At the MACE-MPA-0+D3(BJ) (machine-learned potential) level, Cs2Sn2Cl3Br3 (#115) shows an E_form of -1.6 eV atom⁻¹.
According to LDA, GeSi2O6 (#5) (+2.4% uniaxial deformation along [100]) has a cell volume per atom of 12 Å³ per atom.
According to GGA-PBEsol, SrVBi2 (#139) (biaxial ε∥ = -1%, (001) plane) has a cell volume per atom of 29 Å³ per atom.
At the GGA-PBE level, Li2PdH4 (#139) (biaxial ε∥ = -1.5%, (001) plane) shows a strain along the (001) plane normal of 0.335 %.
According to r²SCAN, Pb2ZrSnO6 (Amm2) (remark: doubtful: it includes the strain energy of another functional's geometry) has an E_form of -2.2 eV atom⁻¹.
According to HSE03, YSc4GaN6 (#65) (biaxial ε∥ = +1.6%, (010) plane) has a calculated band-gap energy of 1.1 eV.
According to PET-OMat-S (machine-learned potential), SrMnTiSe4 (#74) (biaxial ε∥ = +1.5%, (001) plane) has a total energy per atom referenced to zero strain of 2.395 meV atom⁻¹ and an average in-plane stress (σxx + σyy)/2 (tensile > 0) of 0.917 GPa.
According to r²SCAN, TaNiSi (#216) has a c44 of 85.04 GPa, a Voigt-Reuss-Hill Poisson ratio ν_VRH of 0.321, a polycrystalline P-wave velocity of 5.586 km s⁻¹, an isotropic aggregate VS of 2.865 km s⁻¹ and a Debye temperature from elastic wave velocities of 388.6 K.
At the r²SCAN level, Ag5CuSn2 (#25) shows a longest Sn–X distance (X = first-shell neighbor) of 3.053 Å.
According to GGA-PBE, SnGeSi2O8 (#1) (uniaxial [001] strain of +1.5%, laterally clamped) has a CBM effective mass of 0.73 m0.
At the GGA-PBEsol level, ordered PdGe0.4Si0.6 (#12) (at a pressure of 4 GPa) (remark: doubtful: the average over energy may be far from the value at the Fermi level itself, and can even change the other way) shows a density of states within about 0.2 eV of the Fermi energy of 0.323 states/eV per atom.
At the MACE-MPA-0 (machine-learned potential) level, CrMoN2 (#164) (biaxial ε∥ = +0.5%, (10-10) plane) shows a cell volume per atom of 9 Å³ per atom.
According to GGA-PBE, CdHfNSb (#156) has a lowest ω_opt(Γ) (< 0 if imaginary) of 59.21 cm^-1.
At the HSE level, YSc2InN4 (#10) ((001) in-plane biaxial strain of +3.6%, no out-of-plane cell relaxation) shows a calculated minimum direct band gap of 1.833 eV.
According to GGA-PBE, ZnSnN2 (#156) has a lowest ω_opt(Γ) (< 0 if imaginary) of 91.98 cm^-1.
At the SevenNet-0 (machine-learned potential) level, Ba3HfTi2O9 (Pmm2) shows an E_form of -3.2 eV atom⁻¹.